Compound  Symmetry  Case  Method  Remark  Result
TaPtSi2  Pmn21, no. 31  (100) slab, 3.5 Å thick film  PBE  -  workfunction 4.44 eV
double perovskite cesium sodium indium chloride  -  (110) slab, 7.4 Å thick film  PBEsol  -  surface energy 0.19 J m-2
Zn2SSe  P3m1, no. 156  P_Se center (site 3 of 3), 16.7% P substitution  LDA  doubtful  total magnetic moment per cell 0.112 Bohr magnetons; largest atomic spin magnetic moment 0.022 Bohr magnetons
TiAl2  -  (001) film, about 12 Å thick  PBEsol  -  electronic DOS in a window of about ±0.2 eV centered on the Fermi energy 0.458 states/eV per atom
ZrTi2N3  Immm, no. 71  (010) slab, 8.7 Å thick film  PBE  doubtful: it includes the strain energy of another functional's geometry  surface energy 1.22 J m-2
ScBi2AlO6  R3, no. 146  Ge_Bi center (site 1 of 2), 1/6 substitution  HSE06  doubtful  calculated largest spacing between adjacent energy levels near the Fermi level 1.372 eV
MgCdZnO3  Cm, no. 8  Ag_Cd center (site 1 of 2), 25% Ag substitution  HSE06  doubtful  calculated largest spacing between adjacent energy levels near the Fermi level 1.072 eV
epsilon-FeSi-type nickel monosilicide  -  (110) slab, 9.5 Å thick film  RPBE  doubtful: it includes the strain energy of another functional's geometry  surface energy 0.87 J m-2